Compound & Case & Method & Remark & Energy change from the bare film (per O replaced by 2 F, taking up HF and giving off H2O, negative if favorable) [eV] \\
\hline
freestanding Hf$_{0.5}$Zr$_{0.5}$O$_2$ membrane with (100) faces and 6 cation layers, derived from the polar oIII polymorph (Pca2_1) & polarization along c, alternating Hf and Zr planes, 1 O per 26 Å² cell on each surface replaced by 2 F each & LDA on r2SCAN+rVV10 geometries & not checked against measurements; the bare film is only metastable & -2.832 \\